compound & system & theory & remark & energy of the +3/+2 transition level relative to the valence-band edge of In0.5Ga0.5As [eV] & energy of the +3/+1 transition level relative to the valence-band edge of In0.5Ga0.5As [eV] & energy of the +2/+1 transition level relative to the valence-band edge of In0.5Ga0.5As [eV] & energy of the +1/0 transition level relative to the valence-band edge of In0.5Ga0.5As [eV] \\
\hline
an As vacancy near the interface of Al2O3 on In0.5Ga0.5As(110) & 0.6 Å into the In0.5Ga0.5As from interface 1, the upper (110) face of In0.5Ga0.5As against Al2O3, at a site bonded to 1 Al + 2 Ga + 1 In & DFT (r2SCAN) & one site in one model; one charge is only metastable; the same calculation in HSE06 missed its lab check & -0.34 & -0.49 & -0.63 & 0.25 \\